First-principles data

With r²SCAN, we obtain for Au1 K1 Na2 O2 (space group #58) an average vibrational frequency of the potassium atoms of 126 cm⁻¹, an average vibrational frequency of the sodium atoms of 200 cm⁻¹, an average vibrational frequency of the gold atoms of 94 cm⁻¹ and an average vibrational frequency of the oxygen atoms of 360 cm⁻¹.
With r²SCAN, we obtain for O12 Te1 Y6 (space group #148) an average vibrational frequency of the yttrium atoms of 195 cm⁻¹, an average vibrational frequency of the tellurium atoms of 257 cm⁻¹ and an average vibrational frequency of the oxygen atoms of 427 cm⁻¹.